Computed values

According to DFT-HSE06, a B dopant on a C site complexed with an O dopant on a C site (BC–OC) in 4H-silicon carbide [P6₃mc] (4H phase, S = 1/2 center at the C h site and C k site, net charge 0 e, local symmetry close to Cs) has a net spin on all the B atoms of 0.01 electrons, a net spin on all the C atoms of 0.19 electrons, a net spin on all the O atoms of 0.11 electrons and a net spin on all the Si atoms of 0.69 electrons.
According to DFT-HSE06, B on Si's site next to Ga on Si's site in alpha-quartz SiO2 [P3221] (charge -1, spin 1/2, about C1 symmetry) has a net spin on all the B atoms of -0.01 electrons, a net spin on all the Ga atoms of 0.00 electrons, a net spin on all the O atoms of 1.02 electrons and a net spin on all the Si atoms of 0.00 electrons.
According to r2SCAN on HSE06 geometries, a substitutional B atom complexed with a substitutional Ga atom (BSi–GaSi) in diamond cubic silicon (charge state -1, total spin 1/2, approximate point group C3v) (remark: probably depends on the cell's size) has a net spin on all the B atoms of 0.19 electrons, a net spin on all the Ga atoms of 0.09 electrons and a net spin on all the Si atoms of 0.72 electrons.
At the PBEsol on HSE06 geometries level, a N-site vacancy (VN) in c-boron nitride (defect charge 0, total spin 1/2, point symmetry close to D2d) shows a net spin on all the B atoms of 0.84 electrons and a net spin on all the N atoms of 0.16 electrons.